PBEsol gives Al3N2P (Cmc21) a θD from the mean sound velocity of 727.0 K.
PBEsol gives Ti3GaC (C2/m) a θD from the mean sound velocity of 577.1 K.
PBEsol gives ordered In0.5Ga0.5As (Cmmm) a θD from the mean sound velocity of 228.6 K.
SevenNet-0 (machine-learned potential) predicts that MnCo5Ni4 (Pmmm) has a θD from the mean sound velocity of 378.0 K.
PBEsol gives Sc3CuO (Cmcm) a θD from the mean sound velocity of 463.2 K.
PBEsol predicts that Ag2CuAl (P4mm) has a θD from the mean sound velocity of 284.4 K.
PBEsol gives LaY2Cu (P4/mmm) a θD from the mean sound velocity of 224.8 K.
PBEsol predicts that ScFe2SiC (Cmcm) has a θD from the mean sound velocity of 583.0 K.
PBEsol predicts that HfNb2WSi2 (Fmm2) has a θD from the mean sound velocity of 423.0 K.
PBEsol predicts that SrSiAs2 (I-42d) has a θD from the mean sound velocity of 243.6 K.
PBEsol gives SnGeTe3 (Ima2) a θD from the mean sound velocity of 164.9 K.
PBEsol gives La2Cu2Ga (Immm) a θD from the mean sound velocity of 200.7 K.
PBEsol gives Pt2AuZn6 (C2/m) a θD from the mean sound velocity of 266.8 K.
PBEsol gives AlGa5P2As4 (C2/m) a θD from the mean sound velocity of 278.3 K.
PBEsol predicts that Sc5Sb4Se (Immm) has a θD from the mean sound velocity of 317.3 K.
SevenNet-0 (machine-learned potential) predicts that Cr2NiCN (Cmc21) has a θD from the mean sound velocity of 413.9 K.
PBEsol gives CuMnBiSe3 (P21/m) (remark: not the ground state) a θD from the mean sound velocity of 199.8 K.
r2SCAN gives FeB4 (Pnnm) a θD from the mean sound velocity of 1146 K.
PBEsol predicts that Nb4Ru5Ir (P-1) has a θD from the mean sound velocity of 399.4 K.
PBEsol gives TiVRuSn (F-43m) a θD from the mean sound velocity of 422.2 K.
r2SCAN gives TiV5 (P2/m) a θD from the mean sound velocity of 296.4 K.
MACE-MPA-0 (machine-learned potential) predicts that ordered CaSn0.5Si0.5O3 (C2/m) has a θD from the mean sound velocity of 627.9 K.
r2SCAN predicts that Zn3Al3As2PS3 (Cm) has a θD from the mean sound velocity of 405.4 K.
r2SCAN predicts that MgAuBiTe3 (P21/m) has a θD from the mean sound velocity of 140.3 K.